DFT results

Au by MS2 => average DOS within approximately ±0.2 eV of the Fermi level 0.279 states/eV per atom, avg. Fermi velocity v_F 13.52 10⁵ m/s
VSe [P6₃/mmc], cell parameters taken from NiSe by PBE => average DOS within approximately ±0.2 eV of the Fermi level 0.992 states/eV per atom, avg. Fermi velocity v_F 2.939 10⁵ m/s, spin polarization ratio near the Fermi energy 35.95 %, largest local spin magnetic moment μ_spin 1.414 μB